Simulation summary

CdHfMoO6 (P312) was studied in PBEsol, where its calculated band gap equals 2.11 eV. VPO5 (P4/n) was studied in HSE03, where its calculated band gap equals 3.30 eV. RbZrFeAs2 (I-4m2) (FM state) was studied in PBE, where its calculated band gap equals 0.00 eV. Sb2Se2Te (R3m) (+1.5% biaxial strain in the (0001) plane) was studied in PBE0 (remark: doubtful: the step to a band edge, which was taken from another method's bands, may not hold here), where its calculated band gap equals 0.56 eV.